First-principles data

We ran AM05 on the (010) Ga₄P₃Sb surface (Cm) (7.9 Å thick film) and found that its EA is 3.84 eV.
When Rb_Ba (10-fold site) in Ba₂Bi₂Ge (C2/m) (substitution level 1/12) is calculated with r²SCAN+D3(BJ)-ATM, the substitutional energy is 1.71 eV.
We ran HSE06 on Y2Sc2GaN5 (R-3m) and found that its calculated largest eigenvalue gap in the neighborhood of the Fermi level is 1.325 eV and its calculated energy gap between occupied and unoccupied states is 1.325 eV.
We ran PBEsol on N_O (site 1 of 3) in strontium monoaluminate (Ama2) (x_N = 12.5%) and found that its total magnetization of the cell is 1 μB and its maximum local spin moment is 0.569 μB.
When a neutral Cu-on-Al antisite in CuGaAl (P4/nmm) (24-atom cell, from the pure elements) is calculated with PET-MAD-S 1.6 (machine-learned potential), the ΔE_f is 0.94 eV.
We ran GAM on the (110) Cs₂Ni₃S₄ surface (Fmmm) (10.1 Å thick film) (remark: doubtful: it includes the strain energy of another functional's geometry) and found that its surface energy γ is 0.58 J m-2.
We ran revTPSS on Cs2KMoBr4Cl2 (I4/mmm) and found that its calculated band gap is 1.68 eV.
We ran HSE06 on a sheet of Th2S2SeH2 and found that its EA is 4.16 eV.
When Ge_Si⁰ in C₂GeSiTa₄ (P6̄m2) (32-atom host supercell) is calculated with HSE06, the mean density of states in a window of roughly ±0.4 eV centred on E_F is 0.269 states/eV per atom.
We ran GW (G0W0 from HSE06) on Ge_Al (4-fold site) in θ-aluminium oxide (C2/m) (substitution level 1/24) and found that its calculated largest eigenvalue gap in the neighborhood of the Fermi level is 3.791 eV and its calculated energy gap between occupied and unoccupied states is 2.812 eV. In the lab, undoped Al2O3 (θ, C2/m) shows a band gap of 7.4 eV.
When a neutral Al-on-Pd antisite in BaSrPdAl (R3m) (28-atom cell, from the pure elements) is calculated with r²SCAN+SOC (remark: doubtful: it includes the strain energy of another functional's geometry), the ΔE_f is 1.04 eV.
We ran PBEsol on Ag_Pd in L12 Pd₃Ti (substitution level 1/24) (remark: doubtful) and found that its mean density of states in a window of roughly ±0.4 eV centred on E_F is 1.088 states/eV per atom.